DFT results

## Ta4IrCo [P4/mcc], (101) surface, 5.9 Å film
r²SCAN results
surface formation energy: 2.87 J/m2

## Cs2VOF5 [I4mm], (100) surface, 6.2 Å film
HSE06 results
calculated smallest direct gap: 4.983 eV